Simulation summary

crystal & space group & system & functional & result & measured \\
\hline
AuCa$_2$Ir & P4/mmm & - & r2SCAN meta-GGA & magnetization M 0.0 μ_B/atom & - \\
OsB & P-6m2 & no spin & r2SCAN meta-GGA & density 16.18 g/cm³; atomisation energy per atom 7.42 eV per atom; DOS(E$_F$) 0.24 per eV per atom & - \\
In$_5$RbS$_8$ & C2/m & - & r²SCAN+rVV10 & heat of formation -0.9 eV per atom & - \\
CoSe & P4/nmm & - & DFT (PBEsol) & density 6.71 g/cm³; DOS(E$_F$) 1.18 per eV per atom & CoSe (B8, P63/mmc): density = 7.647 g/cm³ \\
CuTe$_4$Tl & P2$_1$2$_1$2$_1$ & - & r²SCAN+rVV10 & magnetization M 0.0 μ_B/atom & - \\
Tl$_2$CO$_3$·H$_2$O & P1 & - & r2SCAN meta-GGA & volume per atom 15 Å³ per atom & - \\
NaFeF4 & Fdd2 & - & r2SCAN meta-GGA & heat of formation -2.7 eV per atom & - \\
Cs$_2$KP$_7$ & Cm & - & a fit to the RPA's screening (on r²SCAN's bands) & screening parameter 1.14 Å⁻¹ & - \\
ClFeO$_4$W & P4/nmm & - & r²SCAN+rVV10 & volume per atom 16 Å³ per atom & - \\
C$_5$Si$_3$ & P$\bar{4}$3m & - & r2SCAN meta-GGA & calculated minimum direct band gap 1.74 eV & - \\
BP$_2$Ta$_3$Tc$_3$ & P$\bar{6}$2m & compare: mixture & BEEF-vdW & E$_f$ (BEEF-vdW) -0.640 eV per atom; BEEF-vdW ensemble standard deviation of the formation energy 0.141 eV per atom; spread of ΔE = E − E(competing-phase mixture) 44 meV atom⁻¹; proportion of ensemble members predicting it to be more stable than the competing-phase mixture 31 % & - \\
CsCl-type RbBr & Pm-3m & - & a fit to the RPA's screening (on r²SCAN's bands) & screening parameter 1.23 Å⁻¹ & - \\